Calculated properties

Q: What does r²SCAN with semicore states give for a Zn atom (bonded to 4 O at 1.85 to 2.07 Å) in amorphous InGaZnO4 (defect-free, quenched sample 4) (remark: such values missed their lab check; a learned potential made the glass)?
A: The ⁶⁷Zn NQCC (C_Q) is -28.5 MHz.